Simulation summary

compound & symmetry & case & theory & remark & result \\
\hline
methyl-terminated OSG (SiCOH) with Me/Si ≈ 0.33 (Si₃₀C₁₀O₅₅H₃₀ cell) & - & reaction Si-O + HF → Si-F + H-O of one molecule with one Si-O bond, mean of representative bonds, n = 3 & r2SCAN+rVV10 & barely checked against measurements; the glass is a bond-switching model; probably about 0.2 eV too low, to judge by coupled cluster on molecules; at some sites a higher saddle may lie on the way & TS energy (relative to the isolated molecule and bare glass) 0.95 eV; energy barrier relative to the most stable pre-reaction complex at the bond 1.41 eV \\
surface dissociation of OH* to H* + O* on Ru(10-15) precovered by oxygen (8.9 atoms nm⁻²) & - & simulation cell of 1.35 nm² in the surface plane & RPBE//rev-vdW-DF2 & the layer rearranges into a higher form than its reference, and a lower one may exist; the barrier may be too high, as the path starts above the reactants' lowest state; the search may have missed a lower arrangement of the layer & activation barrier relative to the adsorbed reactant 1.44 eV; reverse E_a relative to isolated adsorbed products 0.51 eV \\
an adlayer of CH3 on Si-terminated NiSi2(111) & - & 1.15 nm² cell & optB88-vdW//rev-vdW-DF2 & not checked against measurements; may be far too high, as forms that rebuild the surface were set aside & mean adsorption energy per adsorbate at 10.4 per nm² (negative values mean binding) -1.96 eV \\
Au & Fm-3m & zirconium on the gold sublattice at the γ_us configuration for (111) slip by 1/6[11-2] & PBEsol on r2SCAN geometries & not checked against measurements & segregation energy at the site closest to the fault plane (negative = bound) 0.047 eV; ΔE_seg (most favorable site near the fault, negative = segregation favored) -0.006 eV \\
pristine Cu(111) & - & reaction Hf(NMe2)4 → Hf(NMe2)3* + NMe2* (Hf(NMe2)4 = tetrakis(dimethylamido)hafnium) at a full inhibitor layer of 1-hexyne (bound by BuCCH → C6H9* + ½ H2; 6.1 per nm²), 1.48 nm² surface unit cell, gas-phase pressure of 10 Pa & transition-state theory on r2SCAN+rVV10 & not checked against measurements; a surface atom is drawn up, over an unknown barrier; from a constrained structure, not a true saddle; its electronic state is in doubt; with estimated vibrations & Arrhenius activation energy for reaction from the adsorbed state (250 °C) 4.33 eV; base-10 logarithm of the Arrhenius A factor for reaction from the adsorbed precursor state in s⁻¹ at 250 °C 9.9; log10 of the rate constant from the adsorbed state in s⁻¹ at 250 °C -31.8; lg of the reactive collision probability at the surface at 250 °C -47.5 \\
gas-phase dissociative ionization e⁻ + GeMe3(SMe) → GeMe3⁺ + SMe + 2 e⁻ & - & - & B2GP-PLYP-D3(BJ)//ωB97X-D3(BJ) & not checked against measurements & thermochemical threshold E_th(0 K) 9.65 eV \\
wurtzite BeO & - & O vacancy, uncharged defects at 1E20/cm3, mean over crystal directions & r2SCAN + T-matrix and Boltzmann transport & this method missed its lab check; a lower structure may have been missed; this charge state may not be the stable one & κ_ph at T = 200 K 376 W m-1 K-1; κ_ph at T = 400 K 168 W m-1 K-1; κ_ph at T = 600 K 110 W m-1 K-1 \\
reaction [NbO(OH)₃(H₂O)₂] + HSO₄⁻ + H⁺ ⇌ [Nb(SO₄)(OH)₃(H₂O)₂] + H₂O in aqueous solution & - & ligand, in any protonation state: sulfate & ωB97M-V/SMD//B3LYP-D4 with no outer waters and a literature proton hydration energy & not checked against measurements, and ωB97M-V/SMD's mean absolute error on binding constants is 8.1 log units & log10(K_eq) at T = 25 °C 0.7; standard Gibbs free energy change for the reaction at 25 °C -3.9 kJ/mol \\
a-Ga₂O₃ & - & Ga atom (neighbours O at 1.77, 1.86 and 1.92 Å; H at 1.56 Å; nearest metal Ga at 2.94 Å; 1.56 Å from the defect) at an O vacancy holding two H (charge 0; as two H on metals; the missing O was bonded to 4 Ga; nearest metals Ga at 1.8 Å, Ga at 2.1 Å, Ga at 2.2 Å, Ga at 2.3 Å and Ga at 3.2 Å) & r2SCAN & such values missed their lab check; a learned potential made the glass & C_Q(⁷¹Ga) -24.9 MHz; asymmetry η_Q of the quadrupole coupling tensor 0.40 \\
reactant complex of the gas-phase ligand exchange NbH3Cp2 + Al(CH3)3 → NbH2(CH3)Cp2 + AlH(CH3)2 & - & 2S+1 = 1 & ωB97M-V//ωB97X-D3(BJ) & not checked against measurements & enthalpy change from the free reactants at 298 K -68.1 kJ/mol \\
gaseous GaMe3(NHMe2)⁺ & - & doublet, cation of: (dimethylamine)trimethylgallium & ωB97X-D3(BJ) & - & Ga Hirshfeld charge 0.51 e; Hirshfeld charge q of the least positively charged methyl ligand -0.08 e; maximum Hirshfeld charge on a single methyl ligand 0.21 e; Hirshfeld charge on the dimethylamine ligand 0.43 e; Hirshfeld spin density on Ga 0.13; lowest spin population on any one methyl ligand from Hirshfeld analysis 0.05 \\
amorphous In-Ga-Zn oxide (In:Ga:Zn = 3:1:2) & - & In atom (neighbours O at 2.12, 2.14, 2.14, 2.14, 2.33 and 2.41 Å; nearest metal In at 3.20 Å; 3.32 Å from the defect) at interstitial H (charge 0; as H on metal; nearest metals Zn at 1.9 Å, In at 2.1 Å, In at 2.4 Å, Zn at 2.8 Å and In at 3.3 Å) & HSE06 on r2SCAN geometries & a learned potential made the glass; the structure isn't a minimum in HSE06; this method's Ga and In couplings were 30 to 70% too small in two measured radicals; the isotropic part lacks core polarization; this form is never the stable one in HSE06 & ¹¹⁵In Fermi contact hyperfine coupling -42.5 MHz; weakest principal hyperfine coupling to the indium-115 nucleus -42.0 MHz; principal value of A(¹¹⁵In) with the second-largest magnitude -42.5 MHz; ¹¹⁵In hyperfine interaction along the principal axis of strongest coupling -43.1 MHz \\
PhSH adsorbed on diamond(100)-(2×1), with one H on each dimer atom & - & molecular adsorption, coverage 0.99 nm⁻² & r2SCAN+rVV10 & - & nearest nonbonded approach of adsorbate S to surface H 2.88 Å \\
an isolated pair of neutral Ar atoms & - & lowest electronic state found & scalar-relativistic r2SCAN & - & E(HOMO) at a distance of 0.45 Å -1.78 eV; E(HOMO) at a distance of 0.5 Å -2.35 eV; E(HOMO) at a distance of 0.6 Å -3.63 eV; E(HOMO) at a distance of 0.7 Å -3.85 eV; E(HOMO) at a distance of 0.8 Å -3.41 eV; E(HOMO) at a distance of 0.9 Å -2.63 eV \\
bare TiN(100) versus amorphous SiO2 with 4.1 OH per nm² & - & initial uptake of MoCl5 after the inhibitor bis(dimethylamino)dimethylsilane (100 Pa; a full layer wherever it stays), precursor at 10 Pa & transition-state theory on optB88-vdW//r2SCAN+rVV10 (no better than guessing on published processes) & r2SCAN+rVV10 missed its lab check on sticking probabilities; first steps on ideal surfaces, not a film's selectivity; one patch of a glass that a learned potential made; the slab has a lower form; this approach missed its lab check on selectivity & log₁₀ of the uptake selectivity ratio, TiN(100) over SiO₂, at 250 °C 6.6 \\
NbAs & I41md & free-standing 1.18 nm thick (001) film, 8 atomic layers, unlike faces with the top one Nb-terminated, with 8.3 N atoms/nm² adsorbed in an ordered layer on the top face, 300 K, current along the more conductive in-plane <100> axis & r2SCAN & not checked against measurements & width-normalized ballistic conductance 6.26 G₀/nm; area-normalized ballistic conductance 0.411 ×10¹⁵ S/m²; (G_bal/A)/(G_bal/A)_bulk 8.15; conductivity relative to bulk at the same constant relaxation time 6.30 \\
amorphous phase of In-Ga-Zn-O with 2:1:2 cation stoichiometry & - & Zn atom (bonded to 4 O at 1.92 to 1.99 Å), quenched, defect-free, sample ID 1 & r2SCAN & such values missed their lab check; a learned potential made the glass & ⁶⁷Zn quadrupole coupling constant (C_Q) 16.1 MHz; asymmetry η_Q of the quadrupole coupling tensor 0.25 \\
NiF/NiSi(010) (Ni/Si-terminated, axis convention b < a < c) & - & - & optB88-vdW//rev-vdW-DF2 & the same calculation in rev-vdW-DF2 missed its lab check & energy of formation from Ni(s), HF(g) and H₂(g) -0.76 eV \\
fcc Rh(110) roughened by a half-monolayer strip of its own atoms between two straight steps & - & step separation ~15.2 Å, 82 Å² surface supercell & r2SCAN + Boltzmann transport & this method missed its lab check & surface diffuseness 1 − p (0 = fully specular) 0.727; direction-averaged (ρ − ρ_bulk)·d per surface of a thick film 4.34 μΩ cm nm; single-surface contribution to Δρ·d in a thick film with [1-10] current parallel to the steps 3.04 μΩ cm nm; Δρ_⊥·t per surface in the large-thickness limit (current across the steps, along [001]) 5.64 μΩ cm nm \\
an O vacancy near the interface of amorphous ZrO2 on amorphous SiO2 & - & 0.3 Å into the amorphous ZrO2 from interface 1, at a site bonded to 1 Si + 1 Zr, Fermi level at the VBM of amorphous ZrO2, against O2 molecules & r2SCAN & one site in one model; a lower structure may be missing; not checked against measurements & formation energy of the defect with charge q = +2 0.56 eV \\
formation of InI₃⁺, InI₃ and 2 outgoing electrons by electron impact on gas-phase [InI₃]2 & - & - & r2SCAN-D4//ωB97X-D3(BJ) & not checked against measurements & thermochemical threshold E_th(0 K) 10.00 eV \\
gas-phase ion-pair formation e⁻ + c-C5F8 → C5F7⁺ (SMILES F[C]1C(F)=C(F)C(F)(F)C1(F)F) + F⁻ + e⁻ & - & parent molecule: octafluorocyclopentene & ωB97M-V//ωB97X-D3(BJ) & not checked against measurements & thermochemical threshold E_th(0 K) 9.79 eV \\
(001) facet of SnF₄ & - & reaction Sn* + 4 F* + Sn(acac)2(g) → Sn vacancy + SnF3(acac)(g) + SnF(acac)(g) at a top Sn atom (originally bonded to 6 F), lateral cell area of 1.65 nm² & ωB97M-V//r2SCAN+rVV10 & r2SCAN+rVV10 missed its lab check on which materials etch & ΔE_overall per atom removed 3.63 eV \\
polar orthorhombic (space group No. 29) Hf₀.₅Zr₀.₅O₂ co-substituted with Y (6.25% of cation sites) and Ce (3.12% of cation sites) plus compensating O-site vacancies (1.56% of O sites) & - & σ = 0, Zr₁₅Hf₁₄Y₂CeO₆₃ SQS (one configuration), homogeneous P reversal through P4_2/nmc & r2SCAN & not checked against measurements & transition-state energy for polarization switching, relative to the initial polar state 47.1 meV per formula unit; ΔE between final and initial polarization states, E_final − E_initial, with dopants kept on their original sites 25.5 meV per formula unit; spontaneous polarization P_s (half the switched charge along c) 45.1 μC cm⁻² \\
diamond cubic Si & Fd-3m & Nb on Si's site, charge 0, spin 1/2, about D2d symmetry, nucleus: Si with 4 Si at 2.35 to 2.36 Å, 4.5 Å from the atom with the most spin, mean of 4 alike & r2SCAN on HSE06 geometries & - & local spin population from Voronoi analysis 0.003 electrons \\
Ti(NH2)CpCl3 adsorbed on N/Ti-terminated TiN(100) & - & - & rev-vdW-DF2 & this method missed its lab check & E_f [Ti(s)/CH₄(g)/HCl(g)/NH₃(g)/H₂(g) references] -2.33 eV \\
hydroxylated m-HfO₂(-111) slab with 2.3 singly coordinated and 2.3 bridge-bonded OH groups per nm² of surface & - & C atom (in C6H15HfN2; bonded to 3 H and N; one of 2 alike) of the adsorbed product of the step O-Hf(NEtMe)3* → O-Hf(NEtMe)(NMeCHMe)* + HNEtMe (earlier: Hf(NEtMe)4 binds at O-H and loses NEtMe as HNEtMe), 0.76 nm⁻² coverage & r2SCAN+rVV10 & the product may have lower forms & smallest bonded C–H distance 1.09 Å; max. C-H bond distance 1.10 Å; bond distance R(C–N) 1.47 Å; height along the surface normal, measured from the adsorbate-free slab's topmost heavy atom 1.7 Å \\
Lu2Pd2In & P4/mbm & r2SCAN structure & r2SCAN + Boltzmann transport with a constant mean free path & this method missed its lab check; the bands' parts of the mean Hall coefficient nearly cancel, so unequal scattering could change even its sign & ordinary Hall coefficient R_0 at 295 K in a weak field parallel to a (negative for electron-like carriers) -1.27 ×10⁻¹⁰ m³/C; ordinary weak-field Hall coefficient at 295 K with the field along the c axis (negative for electron-like carriers) -2.40 ×10⁻¹⁰ m³/C; orientationally averaged weak-field ordinary Hall coefficient at 295 K -1.65 ×10⁻¹⁰ m³/C \\
amorphous Al2O3 with 7.2 OH per nm² & - & reaction O-H* + SiMe(NMe2)3 → O-SiMe(NMe2)2* + HNMe2 (SiMe(NMe2)3 = tris(dimethylamino)(methyl)silane), 1.11 nm² cell & HSE06-D3(BJ)//r2SCAN+rVV10 & not checked against measurements; one patch of a glass that a learned potential made; the gaseous product is hardly bound there; the slab has a lower form & ΔE_rxn (separated reactants → adsorbed products) -0.45 eV \\
Cl-terminated Ge(111) (one Cl per surface Ge atom) & - & etch step (*Ge)3GeCl + NH3(g) → (*Ge)3Ge(NH2) + HCl(g) (NH3 replacing Cl), periodic slab with a lateral area of 1.25 nm² & HSE06-D3(BJ)//r2SCAN+rVV10 & its k-points omit Γ, so the gap may be too wide & calculated pre-reaction bandgap of the thin slab with surface states 1.72 eV; vacuum-aligned HOMO level of the starting slab -6.53 eV; lowest unoccupied orbital energy of the initial slab on the absolute vacuum scale -4.81 eV \\
Rb₂LaNb₂O₇ (rubidium lanthanum niobium oxide) & Cmcm & structure relaxed with r2SCAN, axes chosen so that a > b > c & LAK & - & a-axis ρ₀λ figure of merit in the constant-mean-free-path approximation 293000 ×10⁻¹⁶ Ω m²; (ρ₀λ)_b, constant mean free path 33.7 ×10⁻¹⁶ Ω m²; product of bulk resistivity and electron mean free path for current along c, with constant mean free path 32.1 ×10⁻¹⁶ Ω m²; resistivity-mean free path product ρλ in the constant-λ approximation (from the orientationally averaged conductivity) 49.3 ×10⁻¹⁶ Ω m² \\
clean cobalt (0001) surface & - & ordered monolayer of the sulfonic acid C12H26O3S (R-SO3H → RSO3* + ½ H2, R = dodecyl), 1-molecule cell, 3.17 molecules/nm² & r2SCAN+rVV10 on rev-vdW-DF2 geometries & this kind of calculation missed its lab check; such changes were mostly too negative & coating-induced work function change -0.18 eV \\